1. monoclinic Ca₅B₃O₉F [Cm], +1.5% uniaxial strain along [010]: r²SCAN strain energy 1.138 meV atom⁻¹, longitudinal stress in uniaxial tension (+) or compression (−) 1.936 GPa